r2SCAN run on TaN (tantalum(III) nitride) in P6̄m2, WC-type, [0001] tension under a constant hydrostatic pressure of 4 GPa, other stress components relaxed, stress and strain relative to the hydrostatic state (remark: past the first instability in r2SCAN) finished: transverse strain perpendicular to the loading direction and to [21̄1̄0] at 32.5% tensile strain = -2.2 %, transverse strain perpendicular to the loading direction and to [21̄1̄0] at 35% tensile strain = -2.2 %, transverse strain perpendicular to the loading direction and to [21̄1̄0] at 37.5% tensile strain = -2.4 %
r2SCAN run on AlAs (aluminium arsenide) in F4̄3m, tensile axis ∥ [100], all other σ_ij = 0 finished: transverse strain perpendicular to the loading direction and to [010] at 15% tensile strain = -3.6 %, transverse strain perpendicular to the loading direction and to [010] at 17.5% tensile strain = -3.9 %, transverse strain perpendicular to the loading direction and to [010] at 20% tensile strain = -4.2 %, transverse strain perpendicular to the loading direction and to [010] at 22.5% tensile strain = -4.4 %, transverse strain perpendicular to the loading direction and to [010] at 25% tensile strain = -4.6 %, transverse strain perpendicular to the loading direction and to [010] at 27.5% tensile strain = -4.7 %
r2SCAN run on Si₃N₄ (trisilicon tetranitride) in P6₃/m, β-Si₃N₄ structure, uniaxial compression along [21̄1̄0], all other stress components relaxed (remark: the structure may change to another form before the highest stress) finished: lateral strain in the [0001] direction at 16% axial compression = 3.4 %, lateral strain in the [0001] direction at 16.2% axial compression = 3.4 %, lateral strain in the [0001] direction at 16.5% axial compression = 3.5 %, lateral strain in the [0001] direction at 17% axial compression = 3.7 %, lateral strain in the [0001] direction at 17.5% axial compression = 3.9 %, lateral strain in the [0001] direction at 18% axial compression = 4.1 %
r2SCAN run on Ir in Fm-3m, in tension along [221], other stresses relaxed finished: transverse strain perpendicular to the loading direction and to [11̄0] at 1% tensile strain = -0.3 %, transverse strain perpendicular to the loading direction and to [11̄0] at 2.5% tensile strain = -0.7 %, transverse strain perpendicular to the loading direction and to [11̄0] at 5% tensile strain = -1.3 %
r2SCAN run on NiSi (nickel monosilicide) in Pnma, MnP-type phase, cell edges b < a < c, stretched along [110] with zero transverse and shear stresses (remark: the structure may change to another form before the highest stress) finished: transverse strain perpendicular to the loading direction and to [001] at 12.8% tensile strain = -6.1 %, transverse strain perpendicular to the loading direction and to [001] at 13.1% tensile strain = -6.4 %, transverse strain perpendicular to the loading direction and to [001] at 13.8% tensile strain = -6.4 %, transverse strain perpendicular to the loading direction and to [001] at 15% tensile strain = -6.7 %, transverse strain perpendicular to the loading direction and to [001] at 17.5% tensile strain = -7.1 %
r2SCAN run on MgO (magnesium monoxide) in Fm3̄m, tensile axis ∥ [110], all other σ_ij = 0 finished: transverse strain perpendicular to the loading direction and to [001] at 15% tensile strain = 0.7 %
r2SCAN run on GaN (gallium mononitride) in P6₃mc, ordered alloy with In substituting for 1 of 4 Ga atoms, wurtzite, charge-neutral Ga₃InN₄ supercell, space group P3m1, In occupying entire (0001) planes, uniaxial tension along [0001], other stress components relaxed finished: transverse strain perpendicular to the loading direction and to [21̄1̄0] at 14% tensile strain = -1.6 %, transverse strain perpendicular to the loading direction and to [21̄1̄0] at 14.6% tensile strain = -1.6 %, transverse strain perpendicular to the loading direction and to [21̄1̄0] at 15% tensile strain = -1.6 %, transverse strain perpendicular to the loading direction and to [21̄1̄0] at 15.6% tensile strain = -1.5 %, transverse strain perpendicular to the loading direction and to [21̄1̄0] at 16.2% tensile strain = -1.5 %, transverse strain perpendicular to the loading direction and to [21̄1̄0] at 17.5% tensile strain = -1.2 %
r2SCAN run on AlN (aluminium nitride) in P6₃mc, ordered alloy with Sb substituting for 1 of 8 N atoms, wurtzite-type, uncharged Al₈N₇Sb cell in space group P3m1, [0001] tensile loading with all other stresses relaxed to zero finished: lateral strain ε_lat parallel to [21̄1̄0] at 10% axial extension = -1.5 %
r2SCAN run on C (carbon) in Fd3̄m, tensile axis ∥ [100], all other σ_ij = 0 finished: lateral strain ε_lat parallel to [010] at 30% axial extension = 1.5 %, lateral strain ε_lat parallel to [010] at 32.5% axial extension = 1.9 %, lateral strain ε_lat parallel to [010] at 35% axial extension = 2.4 %, lateral strain ε_lat parallel to [010] at 37.5% axial extension = 2.9 %, lateral strain ε_lat parallel to [010] at 40% axial extension = 3.5 %, lateral strain ε_lat parallel to [010] at 42.5% axial extension = 3.9 %
r2SCAN run on NiAl (nickel monoaluminide) in Pm3̄m, stretched along [100] with all other stress components relaxed to a constant 4 GPa hydrostatic pressure, stress and strain in excess of their hydrostatic values finished: transverse strain perpendicular to the loading direction and to [010] at 30% tensile strain = -9.7 %, transverse strain perpendicular to the loading direction and to [010] at 32.5% tensile strain = -10.0 %, transverse strain perpendicular to the loading direction and to [010] at 35% tensile strain = -10.3 %, transverse strain perpendicular to the loading direction and to [010] at 37.5% tensile strain = -10.6 %
r2SCAN run on Cu (copper) in Fm3̄m, uniaxial tension along [111] superimposed on a constant hydrostatic tensile stress of 2 GPa, other stress components relaxed, stress and strain relative to the hydrostatic state (remark: past the first instability in r2SCAN) finished: lateral strain ε_lat parallel to [11̄0] at 12.5% axial extension = -2.1 %, lateral strain ε_lat parallel to [11̄0] at 15% axial extension = -2.3 %, lateral strain ε_lat parallel to [11̄0] at 15.6% axial extension = -2.4 %, lateral strain ε_lat parallel to [11̄0] at 16.2% axial extension = -2.5 %, lateral strain ε_lat parallel to [11̄0] at 17.5% axial extension = -2.6 %, lateral strain ε_lat parallel to [11̄0] at 20% axial extension = -2.8 %
r2SCAN run on In (indium metal) in I4/mmm, body-centred tetragonal structure, in tension along [110], other stresses relaxed (remark: in r2SCAN the structure is unstable, or nearly so, even before it's strained) finished: transverse strain perpendicular to the loading direction and to [001] at 1% tensile strain = -0.1 %, transverse strain perpendicular to the loading direction and to [001] at 1.75% tensile strain = 0.0 %, transverse strain perpendicular to the loading direction and to [001] at 2.1% tensile strain = 0.0 %, transverse strain perpendicular to the loading direction and to [001] at 2.5% tensile strain = 0.1 %
r2SCAN run on HfO₂ (hafnium(IV) oxide) in P2₁/c, baddeleyite, a < b < c, β = 100°, uniaxial tensile stress along [101] finished: transverse strain perpendicular to the loading direction and to [010] at 1% tensile strain = -0.2 %, transverse strain perpendicular to the loading direction and to [010] at 2.5% tensile strain = -0.6 %, transverse strain perpendicular to the loading direction and to [010] at 3.8% tensile strain = -0.8 %, transverse strain perpendicular to the loading direction and to [010] at 4.4% tensile strain = -1.0 %, transverse strain perpendicular to the loading direction and to [010] at 5% tensile strain = -1.2 %, transverse strain perpendicular to the loading direction and to [010] at 5.6% tensile strain = -1.3 %
r2SCAN run on InP (indium monophosphide) in F4̄3m, ordered alloy with C substituting for 1 of 8 P atoms, charge-neutral In₈P₇C cell with F4̄3m symmetry, under [111] uniaxial tensile stress, remaining stresses zero finished: transverse strain perpendicular to the loading direction and to [11̄0] at 15% tensile strain = -2.5 %, transverse strain perpendicular to the loading direction and to [11̄0] at 16.2% tensile strain = -2.4 %, transverse strain perpendicular to the loading direction and to [11̄0] at 17.5% tensile strain = -2.3 %
r2SCAN run on Al (aluminium) in Fm3̄m, tensile axis ∥ [221], all other σ_ij = 0 finished: transverse strain perpendicular to the loading direction and to [11̄0] at 15% tensile strain = -5.5 %
r2SCAN run on TiN (titanium(III) nitride) in Fm3̄m, uniaxial tension along [111] superimposed on a constant hydrostatic tensile stress of 2 GPa, other stress components relaxed, stress and strain relative to the hydrostatic state (remark: past the first instability in r2SCAN) finished: transverse strain perpendicular to the loading direction and to [11̄0] at 30% tensile strain = -3.5 %, transverse strain perpendicular to the loading direction and to [11̄0] at 32.5% tensile strain = -3.5 %, transverse strain perpendicular to the loading direction and to [11̄0] at 35% tensile strain = -3.5 %, transverse strain perpendicular to the loading direction and to [11̄0] at 37.5% tensile strain = -3.5 %, transverse strain perpendicular to the loading direction and to [11̄0] at 40% tensile strain = -3.6 %, transverse strain perpendicular to the loading direction and to [11̄0] at 42.5% tensile strain = -3.6 %
r2SCAN run on InSb (indium monoantimonide) in F4̄3m, tensile axis ∥ [100], all other σ_ij = 0 finished: lateral strain ε_lat parallel to [010] at 30% axial extension = -7.5 %, lateral strain ε_lat parallel to [010] at 32.5% axial extension = -8.5 %
r2SCAN run on GaAs in F-43m, in compression along [110], other stresses relaxed (remark: past the first instability in r2SCAN) finished: lateral strain in the [001] direction at 16% axial compression = 5.9 %, lateral strain in the [001] direction at 16.6% axial compression = 5.9 %, lateral strain in the [001] direction at 18% axial compression = 5.8 %
r2SCAN run on ZnO (zinc monoxide) in P6₃mc, wurtzite-type, stretched along [0001] with transverse and shear stresses relaxed to zero finished: transverse strain perpendicular to the loading direction and to [21̄1̄0] at 15% tensile strain = -3.8 %, transverse strain perpendicular to the loading direction and to [21̄1̄0] at 16.6% tensile strain = -3.7 %, transverse strain perpendicular to the loading direction and to [21̄1̄0] at 17.5% tensile strain = -3.4 %, transverse strain perpendicular to the loading direction and to [21̄1̄0] at 18.1% tensile strain = -3.3 %, transverse strain perpendicular to the loading direction and to [21̄1̄0] at 18.8% tensile strain = -2.6 %, transverse strain perpendicular to the loading direction and to [21̄1̄0] at 20% tensile strain = 0.9 %
r2SCAN run on LiNbO3 in R3c, LiNbO3-type structure, in tension along [2-1-10], other stresses relaxed finished: transverse strain perpendicular to the loading direction and to [011̄0] at 8.7% tensile strain = -1.2 %, transverse strain perpendicular to the loading direction and to [011̄0] at 10% tensile strain = -1.1 %, transverse strain perpendicular to the loading direction and to [011̄0] at 12.5% tensile strain = -1.0 %
r2SCAN run on NbN (niobium(III) nitride) in Fm3̄m, tensile axis ∥ [111], all other σ_ij = 0 (remark: in r2SCAN the structure is unstable, or nearly so, even before it's strained) finished: transverse strain perpendicular to the loading direction and to [11̄0] at 45% tensile strain = -8.7 %, transverse strain perpendicular to the loading direction and to [11̄0] at 47.5% tensile strain = -8.8 %, transverse strain perpendicular to the loading direction and to [11̄0] at 50% tensile strain = -9.0 %, transverse strain perpendicular to the loading direction and to [11̄0] at 52.5% tensile strain = -9.1 %, transverse strain perpendicular to the loading direction and to [11̄0] at 55% tensile strain = -9.2 %, transverse strain perpendicular to the loading direction and to [11̄0] at 57.5% tensile strain = -9.2 %
r2SCAN run on CoSi₂ (cobalt disilicide) in Fm3̄m, fluorite phase, compressive loading parallel to [100], uniaxial stress condition finished: transverse strain perpendicular to the loading direction and to [010] at 0.8% compressive strain = 0.3 %, transverse strain perpendicular to the loading direction and to [010] at 2% compressive strain = 0.8 %, transverse strain perpendicular to the loading direction and to [010] at 4% compressive strain = 1.5 %, transverse strain perpendicular to the loading direction and to [010] at 6% compressive strain = 2.3 %, transverse strain perpendicular to the loading direction and to [010] at 8% compressive strain = 3.1 %, transverse strain perpendicular to the loading direction and to [010] at 10% compressive strain = 3.9 %
r2SCAN run on LiTaO₃ (lithium metatantalate) in R3c, LiNbO₃-type, uniaxial tension along [101̄1], other stress components relaxed finished: lateral strain ε_lat parallel to [1̄21̄0] at 12.5% axial extension = -1.7 %
r2SCAN run on Si (elemental silicon) in Fd3̄m, stretched along [111] with all other stress components relaxed to a constant 8 GPa hydrostatic pressure, stress and strain in excess of their hydrostatic values finished: transverse strain perpendicular to the loading direction and to [11̄0] at 1% tensile strain = -0.2 %, transverse strain perpendicular to the loading direction and to [11̄0] at 2.5% tensile strain = -0.6 %, transverse strain perpendicular to the loading direction and to [11̄0] at 5% tensile strain = -1.0 %, transverse strain perpendicular to the loading direction and to [11̄0] at 7.5% tensile strain = -1.5 %, transverse strain perpendicular to the loading direction and to [11̄0] at 10% tensile strain = -1.9 %, transverse strain perpendicular to the loading direction and to [11̄0] at 12.5% tensile strain = -2.3 %
r2SCAN run on Mo (molybdenum) in Im3̄m, uniaxial tension along [111] superimposed on a constant hydrostatic tensile stress of 2 GPa, other stress components relaxed, stress and strain relative to the hydrostatic state (remark: past the first instability in r2SCAN) finished: transverse strain perpendicular to the loading direction and to [11̄0] at 22.5% tensile strain = -5.9 %, transverse strain perpendicular to the loading direction and to [11̄0] at 25% tensile strain = -6.5 %, transverse strain perpendicular to the loading direction and to [11̄0] at 27.5% tensile strain = -7.2 %
r2SCAN run on RuAl in Pm-3m, under a constant hydrostatic tension of 2 GPa, in tension along [111], other stresses relaxed, stress and strain counted from the hydrostatic state (remark: run without spin, though a magnetic state lies lower at the highest stress; past the first instability in r2SCAN) finished: transverse strain perpendicular to the loading direction and to [11̄0] at 15% tensile strain = -3.6 %, transverse strain perpendicular to the loading direction and to [11̄0] at 17.5% tensile strain = -4.2 %, transverse strain perpendicular to the loading direction and to [11̄0] at 20% tensile strain = -4.8 %, transverse strain perpendicular to the loading direction and to [11̄0] at 22.5% tensile strain = -5.4 %
PBEsol run on Co (cobalt metal) in P6₃/mmc, [101̄0] compression with full transverse and shear relaxation finished: lateral strain in the [1̄21̄0] direction at 0.8% axial compression = 0.3 %, lateral strain in the [1̄21̄0] direction at 2% axial compression = 0.9 %, lateral strain in the [1̄21̄0] direction at 4% axial compression = 2.1 %, lateral strain in the [1̄21̄0] direction at 6% axial compression = 3.6 %, lateral strain in the [1̄21̄0] direction at 8% axial compression = 6.1 %, lateral strain in the [1̄21̄0] direction at 8.4% axial compression = 6.8 %
r2SCAN+rVV10 run on BN (boron nitride) in P6₃/mmc, layered hexagonal structure, in tension along [0001], other stresses relaxed finished: lateral strain ε_lat parallel to [21̄1̄0] at 1% axial extension = 0.0 %, lateral strain ε_lat parallel to [21̄1̄0] at 2.5% axial extension = 0.0 %, lateral strain ε_lat parallel to [21̄1̄0] at 5% axial extension = 0.0 %, lateral strain ε_lat parallel to [21̄1̄0] at 7.5% axial extension = 0.0 %, lateral strain ε_lat parallel to [21̄1̄0] at 10% axial extension = 0.0 %, lateral strain ε_lat parallel to [21̄1̄0] at 12.5% axial extension = 0.0 %
r2SCAN run on Rh (elemental rhodium) in Fm3̄m, uniaxial tension along [111] superimposed on a constant hydrostatic tensile stress of 2 GPa, other stress components relaxed, stress and strain relative to the hydrostatic state (remark: run without spin, though a magnetic state lies lower at the highest stress; past the first instability in r2SCAN) finished: transverse strain perpendicular to the loading direction and to [11̄0] at 25% tensile strain = -3.2 %
r2SCAN run on RuSi in Pm-3m, in tension along [100], other stresses relaxed finished: transverse strain perpendicular to the loading direction and to [010] at 1% tensile strain = -0.2 %, transverse strain perpendicular to the loading direction and to [010] at 2.5% tensile strain = -0.5 %, transverse strain perpendicular to the loading direction and to [010] at 5% tensile strain = -1.0 %, transverse strain perpendicular to the loading direction and to [010] at 7.5% tensile strain = -1.6 %
r2SCAN run on TiSi₂ (titanium disilicide) in Fddd, C54-type structure, setting with b < a < c, [100] tensile loading, remaining stresses relaxed to zero finished: lateral strain ε_lat parallel to [010] at 11.2% axial extension = -0.8 %, lateral strain ε_lat parallel to [010] at 11.6% axial extension = -0.9 %, lateral strain ε_lat parallel to [010] at 11.9% axial extension = -0.9 %, lateral strain ε_lat parallel to [010] at 12.2% axial extension = -1.0 %, lateral strain ε_lat parallel to [010] at 12.5% axial extension = -1.1 %
r2SCAN run on Ge (germanium) in Fd3̄m, tensile axis ∥ [111], all other σ_ij = 0 finished: transverse strain perpendicular to the loading direction and to [11̄0] at 15% tensile strain = -1.2 %, transverse strain perpendicular to the loading direction and to [11̄0] at 17.5% tensile strain = -1.3 %, transverse strain perpendicular to the loading direction and to [11̄0] at 20% tensile strain = -1.5 %, transverse strain perpendicular to the loading direction and to [11̄0] at 22.5% tensile strain = -1.2 %